Computed values

According to r²SCAN+rVV10, B2H6/chlorinated m-HfO2(-111) with 2.3 terminal + 6.9 bridging Cl nm⁻² (non-dissociative adsorption, θ = 0.76 nm⁻²) has an adsorption-induced deformation energy of the surface of 0.00 eV, an E(adsorbate in adsorbed geometry) − E(relaxed free adsorbate) of 0.00 eV, an interaction energy between the distorted adsorbate and distorted surface of -0.23 eV and a nonlocal dispersion component of E_ads of -0.16 eV.
At the r²SCAN+rVV10 level, a gain peak (mostly the umbrella of CH3 bonded to Pt; the lower in wavenumber of 2 such) in the infrared difference spectrum (after less before, reacting groups only, field normal to the surface, 20 cm-1 line width) of the step Pt(MeCp)Me3 → C9H15Pt* + H* (Pt(MeCp)Me3 dissociates at a C-H bond of the ring's methyl) on p(2×2)-O on Ir(111) at a quarter monolayer in fcc hollows (cell area 1.0 nm²) (remark: such values missed their lab check in r2SCAN+rVV10; the product may have lower forms) shows a ν̃_harm of 1236 cm⁻¹.
At the B3LYP-D4/C-PCM level, the first intermediate in the aqueous cleavage of the Si-Si bond of SiHF2-SiH3 (a cluster model of silicon) by HF2⁻ with NH4⁺ (3 further explicit waters, etchant at 1 mol/L, its parts already together, associative path; at this point: adduct) shows a d(Si–Si) for the bond to the leaving group of 2.352 Å.
At the LDA on r²SCAN+rVV10 geometries level, a substrate-free ZrO2 film 6 cation layers thick, cut parallel to the (101) plane of the tetragonal P42/nmc crystal (Miller indices referred to the 3.6 × 3.6 × 5.2 Å cell, 2 H2O per face, 1 Sr_Zr + 1 V_O per 45 Å² surface cell, dopants in the middle layers) (remark: not checked against measurements; includes a rearrangement of a face) shows a solution energy relative to rock-salt SrO and monoclinic ZrO2 of 0.264 eV per Sr.